## o-hafnium(IV) oxide in Pca21, V_Hf, q = -1, S = 1/2, approximately C1 symmetry
DD-PBE0 on HSE06 geometries results
remark: the state is in doubt; the electron may be partly the host's own
net unpaired spin on all hafnium atoms combined: 0.01 electrons
net unpaired spin on all oxygen atoms combined: 0.99 electrons

## HfZrO4 in Pc, vacancy of Hf next to a vacancy of O, polar orthorhombic phase, Hf and Zr in alternate (001) planes, charge -3, spin 1/2, on the O site with 2 Hf and 1 Zr at a mean 2.11 Å, about C1 symmetry
PBEsol on HSE06 geometries results
net unpaired spin on all hafnium atoms combined: 0.21 electrons
net unpaired spin on all oxygen atoms combined: 0.35 electrons
net unpaired spin on all zirconium atoms combined: 0.43 electrons